First-principles data

According to B3LYP, Cd2SSe in P-4m2 (+3% biaxial strain in the (110) plane) has a calculated band-gap energy of 1.7 eV.
At the SCAN level, Pd2InAl in Fm-3m shows a density of electronic states g(E) within roughly 0.2 eV on either side of the Fermi level of 0.301 states/eV per atom and an avg. Fermi velocity v_F of 11.27 10⁵ m/s.
According to OFR2, RuIr₄ in No. 166 has an average volume per atom of 14 Å3/atom.
According to r2SCAN, SrGaAlSe₄ in No. 125 has a harmonic mean of the directional hole effective masses of 0.738 m_0.
At the r²SCAN+D3(BJ)-ATM+SOC level, Cs₅HF₄ in No. 12 (remark: doubtful: it includes the strain energy of another functional's geometry) shows a ΔE_f of -2.4 eV per atom.
According to r²SCAN+D3(BJ), In4Se3S3 in Cm has a mean bond length at the S site for 3-fold coordination of 2.567 Å and a mean bond length at the Se site for 3-fold coordination of 2.681 Å.
At the r2SCAN level, LaCO in No. 12 (remark: without LO-TO splitting) shows a highest optical phonon frequency at Γ of 1922 cm-1.
According to BEEF-vdW, RaBe2AsP in Cmcm has a ΔE_f of -0.6 eV per atom.
According to PBEsol+SOC, monoclinic MnV₂O₆ has a magnetization M of 0.6 μ_B/atom.
According to HSE06, WRu in No. 131 has a calculated band-gap energy of 0.0 eV. Experiment gives WRu (phase not stated) a band gap of 0 eV (a metal, no gap).
At the PBEsol level, HfScZnGa in F-43m shows a ΔE_f of -0.4 eV per atom.
According to PET-OMAD-S (machine-learned potential), Cu2HgSiSeTe3 in Cm has a compression modulus of 55 GPa.
According to r2SCAN, Li₂NaInCl₆ in No. 146 (on the lattice of Li2AgInCl6) (remark: without LO-TO splitting) has a highest optical phonon frequency at Γ of 288 cm-1.
According to MS2, Na2MgZnAs2 in P-4m2 has a ΔE_f of -0.6 eV per atom.
At the TASK level, ZrTeH2 in R3m shows a m_e* of 0.32 m_0.
At the MS-PBEl level, D022 NbNi₃ (+2% uniaxial strain along [001]) shows a density of electronic states g(E) within roughly 0.2 eV on either side of the Fermi level of 0.421 states/eV per atom, an avg. Fermi velocity v_F of 4.058 10⁵ m/s, an E(ε) − E(0) of 3.631 meV atom⁻¹ and a uniaxial normal stress (compression negative) of 4.736 GPa.
According to r2SCAN, BaZnSn in No. 194 (remark: doubtful) has a phonon-limited basal-plane resistivity at 300 K of 58.44 uOhm cm, a c-axis ρ_e-ph at 300 K of 200.1 uOhm cm, an EPC constant λ of 0.131 and a mean free path of electrons at 300 K of 13.55 nm.
At the HSE06 level, CaCoS2O8 in C2/m shows a mean Ca-site bond distance (CN = 10) of 2.733 Å.
According to LDA, ZrTiPbN₂ in No. 63 (on the lattice of ZrTiPbO2) has a density of electronic states g(E) within roughly 0.2 eV on either side of the Fermi level of 0.401 states/eV per atom.
At the PBEsol level, NiCu2Sn in P4/mmm shows a c13 of 118.7 GPa, a c33 of 206.8 GPa, a c44 of 65.96 GPa, a Voigt-Reuss-Hill Poisson ratio ν_VRH of 0.341, a longitudinal acoustic velocity (polycrystalline average) of 4.849 km s⁻¹ and a polycrystalline transverse sound velocity of 2.384 km s⁻¹.
At the PET-OMAD-S (machine-learned potential) level, Si₄C₃Ge in No. 121 (+0.8% uniaxial strain along [001]) shows an E(ε) − E(0) of 0.530 meV atom⁻¹ and a uniaxial normal stress (compression negative) of 1.693 GPa.
According to HSE06, La₂NiAg in No. 160 has a calculated band-gap energy of 0.0 eV.
According to AM05, La₃YO in No. 221 (at 1 GPa) has a lowest ω_opt(Γ) (< 0 if imaginary) of 92.26 cm-1.
According to PBEsol, AuMgCu₂ in No. 123 (remark: without LO-TO splitting) has a highest optical phonon frequency at Γ of 292 cm-1.